1. monoclinic HfO2 [P21/c], barium incorporated on the hafnium sublattice, net spin 0 μB at charge 0 and 1 μB at charge -1: DFT-HSE06 (remark: one charge is never the lowest (negative U); from an extrapolated curve; such values missed their lab check) Franck–Condon energy EFC in final charge state 0, from the ground-state geometry of initial charge state -1 2.39 eV, Huang–Rhys factor S for relaxation in charge state 0 from the geometry of charge state -1 50